Simulation summary

Crystal	Space group	Method	Remark	Mixing energy relative to HfSnO4 and HfSnS4 in the P-421m structure [meV per atom]
monoclinic HfSnS3O	Cm	r2SCAN meta-GGA	doubtful: the cell and its end members may not have kept one structure	50.57